DFT results

[r²SCAN+rVV10] InMe3 adsorbed on 4H-SiC(0001), with one OH on each top Si atom, molecularly adsorbed at 1.02 per nm² (remark: not checked against measurements; an idealized termination): adsorption energy (negative if bound) = -0.69 eV
[r²SCAN+rVV10//rev-vdW-DF2] adsorbed [Al(N(CH3)2)2(acac)] on the aluminum/rhodium-terminated (110) surface of RhAl, acac: acetylacetonate (remark: the same calculation in rev-vdW-DF2 missed its lab check): adsorption energy (negative if bound) = -2.69 eV, formation energy (against Al(s), CH4(g), H2O(g), NH3(g) and H2(g)) = 5.20 eV
[RPA+rSE@PBEsol//r²SCAN+rVV10] acetylacetone (enol) adsorbed on bare monoclinic HfO2(-111), molecularly adsorbed at 0.76 per nm² (remark: not checked against measurements; at best metastable, as a reacted form is lower in r2SCAN+rVV10): adsorption energy (negative if bound) = -2.24 eV
[HSE06-D3//r²SCAN+rVV10] NH3 adsorbed on bare anatase TiO2(001), coverage 0.78 per nm², intact (remark: the real surface's reconstruction is left out; a bond of the surface opens): adsorption energy (negative if bound) = -1.92 eV
[ωB97M-V//r²SCAN+rVV10] ZnEt2 adsorbed on hydroxylated wurtzite ZnO(0001), with 5.6 bridging OH per nm², molecularly adsorbed at 0.92 per nm² (remark: not checked against measurements; the slab has an unscreened polarization field; at best metastable, as a reacted form is lower in r2SCAN+rVV10; a bond of the surface opens): adsorption energy (negative if bound) = -1.42 eV
[r²SCAN+rVV10//rev-vdW-DF2] SiBr3Cl on Si-terminated C54-TiSi2(111) (remark: the same calculation in rev-vdW-DF2 missed its lab check): adsorption energy (negative if bound) = -0.48 eV, formation energy (against HCl(g), SiH4(g), HBr(g) and H2(g)) = -3.65 eV
[vdW-DF2] ZrCl4 adsorbed on bare TiN(111), ending in Ti, coverage 1.08 per nm², intact (remark: the same calculation in r2SCAN+rVV10 missed its lab check; partly dissociated, with a bond stretched by over 18%; at best metastable, as a reacted form is lower in r2SCAN+rVV10): adsorption energy (negative if bound) = -3.82 eV
[rev-vdW-DF2] Si2H6 on CH2CHCH2-covered, Si-terminated CoSi2(111) (CH2CHCH2 coverage 6.3 nm⁻²), 1.12 nm² surface supercell (remark: this method missed its lab check on clean surfaces; the surface itself rearranges; the search may have missed a lower arrangement of the layer): adsorption energy (negative if bound) = -0.37 eV, change in adsorption energy from the clean surface (positive if weaker) = -0.02 eV